First-principles data

## Bi2BaO6 (No. 162)
HSE06 results
theoretical band gap Eg: 2.82 eV
measured: optical gap 2.6 eV (diffuse reflectance)

## Ru2MgP (No. 63)
PBEsol+DMFT results
theoretical band gap Eg: 0.00 eV

## TiRhAuSn (F-43m)
HSE06 results
theoretical band gap Eg: 0.00 eV

## AlBaTe2F (No. 123), on the lattice of BaScTe2F
r2SCAN results
theoretical band gap Eg: 0.00 eV